Simulation summary

Formula  Symmetry  Case  Functional  Remark  Result
amorphous In-Ga-Zn oxide (In:Ga:Zn = 1:3:6)  -  O atom (bonded to 1 Ga and 3 Zn; 2.73 Å from the defect) at an O vacancy (charge +2; the missing O was bonded to 1 Ga and 3 Zn; nearest metals Zn at 1.9 Å, Zn at 2.4 Å, Ga at 2.8 Å, Zn at 3.0 Å and Zn at 3.1 Å)  LAK on r²SCAN geometries  such values missed their lab check; a learned potential made the glass  quadrupole coupling C_Q of ¹⁷O 4.67 MHz
initially bare bixbyite-type Y₂O₃(111) after O → 2 Cl exchange at 3.1 O sites per nm²  -  A = 1.94 nm² per surface cell  r²SCAN+rVV10  a rebuilt layer, which a real surface needn't reach  shift of the vacuum level from the unmodified surface (against the potential deep in the slab) 1.49 eV
zinc-blende gallium monophosphide  F4̄3m  gallium–phosphorus divacancy, charge -1, spin 1/2, about Cs symmetry, nucleus: P with 4 Ga at 2.33 to 2.38 Å, 2.33 Å from the atom with the most spin, mean of 2 alike  DFT-HSE06  this charge is never the stable one  net spin on the atom (in its Voronoi cell) 0.031 electrons; net s spin on the atom (in its PAW sphere) 0.001 electrons; net p spin on the atom (in its PAW sphere) 0.011 electrons; net d spin on the atom (in its PAW sphere) 0.002 electrons
monoclinic HfO2  P21/c  interstitial C, charge -1, spin 1/2, about C1 symmetry, nucleus: Hf with 7 O at 2.04 to 2.28 Å and 1 C at 2.51 Å, 2.51 Å from the atom with the most spin  DD-PBE0 on HSE06 geometries  this charge is never the stable one; the isotropic part lacks core polarization  isotropic ¹⁷⁷Hf hyperfine coupling a -13.5 MHz; axial ¹⁷⁷Hf hyperfine coupling b (A∥ = a + 2b) 2.84 MHz
methylated amorphous SiO₂ with 2.8 Si-CH₃/nm² and 1.4 OH/nm² (model of SiOCH)  -  reaction Co(CO)3(NO) → Co(CO)2(NO)* + CO, 10 Pa gas pressure, 1.45 nm² cell  transition-state theory on r²SCAN+rVV10  this method missed its lab check on sticking probabilities; one patch of a glass that a learned potential made; the slab may have a lower form  log10 of the net rate per site in s⁻¹, ignoring competing reactions (150 °C) -12.3; log10 of the net rate per site in s⁻¹, ignoring competing reactions (250 °C) -9.9; log10 of the net rate per site in s⁻¹, ignoring competing reactions (350 °C) -8.2; log10 of the net rate per site in s⁻¹, ignoring competing reactions (450 °C) -7.0
InGaZnO4  P2/m  S on O's site, with its cations ordered, on the O site with 2 Ga + 2 Zn neighbours at a mean 1.99 Å, net spin 1 μB at charge +3 and 0 μB at charge +2, in a metastable form at charge +3  DFT-HSE06  one charge is never the lowest (negative U); an unsure charge correction; such energies were too low in their lab check  vertical emission energy if radiative (electron capture at charge +3) 1.80 eV; vertical photoionization energy (hole release from charge +3) 1.22 eV
clean Si(100)-p(2×2) with buckled dimers  -  surface Si atom (bonded to 3 Si, and to O of the adsorbate; 0.3 Å below the adsorbate-free surface's top heavy atom) beside reacted SOCl2 (split into OS (on Si) and 2 × Cl (on Si)), θ = 0.85 nm⁻²  r²SCAN ΔSCF on r²SCAN+rVV10 geometries  its lab check passed, but had no case like this; other products may be lower  core-level Si 2p3/2 binding energy (from the vacuum level of the adsorbate-free surface, calibrated to one measured line) 105.10 eV; core-level Si 2p3/2 binding-energy shift (relative to the substrate's own line) 0.86 eV; initial-state part of the Si 2p3/2 shift (relative to the substrate's own line) 0.61 eV; final-state (screening) part of the Si 2p3/2 shift (relative to the substrate's own line) 0.25 eV
CH₂CCH₂ on the (111) surface of copper  -  -  detailed balance with unit sticking on rev-vdW-DF2  this method missed its lab check on binding energies  log10 of the desorption rate constant in s⁻¹ (200 °C) 10.7; log10 of the desorption rate constant in s⁻¹ (300 °C) 11.8; log10 of the desorption rate constant in s⁻¹ (400 °C) 12.5
V_O with added H near the a-SiO₂/a-InGaZnO₄ interface  -  3.3 Å into the a-InGaZnO₄ from interface 1  HISS  one site in one model; the glass itself may hold the carrier; the passivant doesn't stay bonded at the defect; includes a wider rearrangement of the stack; its depth differs with its charge; the same calculation in HSE06 missed its lab check  transition level above valence band of amorphous InGaZnO4 (+3/+1) 3.19 eV
CHC* dissociation into CH* and C* on Rh(211)  -  -  rev-vdW-DF2  -  C-C distance in the transition state (breaking bond) 1.91 Å; magnitude of the transition state's imaginary frequency (rigid slab) 592 cm-1; net Bader charge on the adsorbate in the transition state -0.65 e; zero-point correction to the forward barrier -0.07 eV
amorphous Al2O3 with 7.2 F per nm²  -  surface Al atom (bonded to 2 F and 2 O; 2.4 Å below the surface's top heavy atom)  PBEsol ΔSCF on r²SCAN+rVV10 geometries  its lab check passed, but had no case like this; one small patch, and a learned potential made the glass; the surface is metastable, as it has a lower form  core-level Al 2p3/2 binding-energy shift (relative to the substrate's own line) 0.73 eV
t-phase ZrO₂ (P42/nmc) with 12.5 cation % Ge filled layer by layer into adjacent cation planes stacked along [100] of the polar phase  -  no applied stress or strain, modeled with a Zr₂₈Ge₄O₆₄ cell  r²SCAN+rVV10  -  mean Bader charge of Ge 2.50 e; mean Bader charge of Zr 2.70 e; mean Bader charge of O -1.33 e